DFT results

With r2SCAN, we obtain for Cu2ZnTiS2Se2 (Ama2, orthorhombic) a magnetization M of 0.03 μB/atom.
With r2SCAN, we obtain for MnNi<sub>7</sub> (Im-3m) a magnetization M of 1.00 μB/atom.
With LDA, we obtain for RuPd<sub>3</sub>Co<sub>2</sub> (P3m1) a magnetization M of 0.60 μB/atom.
Calculations on Rb3CrTe4 (I-43m) (-0.5% biaxial strain in the (001) plane) with HSE06 yield a magnetization M of 0.12 μB/atom.
Calculations on Co<sub>2</sub>Ag<sub>3</sub>Ni<sub>3</sub> (Amm2) with r2SCAN yield a magnetization M of 0.69 μB/atom.
With r2SCAN+rVV10, we obtain for Ni<sub>8</sub>Li (I4/mmm) a magnetization M of 0.59 μB/atom.
With r2SCAN, we obtain for CuAu-I-type PtMn (biaxial ε<sub>∥</sub> = +3%, (100) plane) a magnetization M of 0.00 μB/atom.
With PBEsol, we obtain for IrCo3Ni4Ge4 (P3m1) a magnetization M of 0.05 μB/atom.
Calculations on NpNi<sub>2</sub> (R-3m) with PBEsol+SOC yield a magnetization M of 0.00 μB/atom. Experiment gives NpNi2 (Fd-3m) a saturation moment per atom of 0.4 μB.
With HSE06, we obtain for Ta<sub>2</sub>MnSe<sub>4</sub> (C2/m) (parallel magnetic moments) a magnetization M of 0.72 μB/atom.
Calculations on Rb<sub>3</sub>NiO<sub>2</sub> (P4<sub>2</sub>/mnm) (uniaxial strain ∥ [110]: +0.75%) with r2SCAN yield a magnetization M of 0.17 μB/atom.
Calculations on Mn3FeAl4 (P4/mmm) with TASK yield a magnetization M of 1.46 μB/atom.